formula, case, method, remark, result
one Ca atom on free-standing graphene with a single C vacancy whose 3 rim atoms are replaced by N, where it lands, r2SCAN+rVV10, this method missed its lab check, perpendicular distance from the mid-plane of the sheet 1.66 Å
"isolated Cu atom on substrate-free 1H-MoS2 single layer with a through-thickness S divacancy, one S atom missing from each face at the same lateral site", at the site where it adsorbs, r2SCAN+rVV10, this method missed its lab check, perpendicular distance from the mid-plane of the sheet 1.94 Å
one Mo atom on a free-standing h-BN monolayer with a four-atom vacancy (one N atom plus its three nearest neighbors removed), at the site where it adsorbs, r2SCAN+rVV10, this method missed its lab check, perpendicular distance from the mid-plane of the sheet 0.02 Å
one Co atom on free-standing pristine monolayer 1T-TiS2, where it lands, r2SCAN+rVV10, this method missed its lab check, perpendicular distance from the mid-plane of the sheet 1.92 Å
"lone Ti atom on a free-standing graphene membrane with a divacancy, 4 of its perimeter carbon atoms being replaced by N", TS for passing through the sheet, r2SCAN+rVV10, -, perpendicular distance from the mid-plane of the sheet 0.00 Å; net atomic charge of Ti from Bader analysis 1.70 e; closest Ti–N distance 1.96 Å; sheet deformation energy 0.78 eV
"one Pd atom on free-standing monolayer h-BN with a single B vacancy, at 2% biaxial tension", TS for passing through the sheet, r2SCAN+rVV10, -, perpendicular distance from the mid-plane of the sheet 0.00 Å; net atomic charge of Pd from Bader analysis 0.79 e; atomic moment of palladium by Hirshfeld analysis 0.41 μB; spin moment of the whole cell (N↑ − N↓) 1 μB; closest Pd–N distance 1.87 Å; sheet deformation energy 0.91 eV
In (single atom) / free-standing pristine 1L 1T-HfSe2, at the site where it adsorbs, r2SCAN+rVV10, this method missed its lab check, perpendicular distance from the mid-plane of the sheet 3.59 Å
lone Li atom on a substrate-free pristine GaSe single layer, TS for passing through the sheet, r2SCAN+rVV10, -, perpendicular distance from the mid-plane of the sheet 1.39 Å; net atomic charge of Li from Bader analysis 0.85 e; atomic moment of lithium by Hirshfeld analysis 0.03 μB; spin moment of the whole cell (N↑ − N↓) 1 μB; closest Li–Ga distance 2.37 Å; closest Li–Se distance 2.43 Å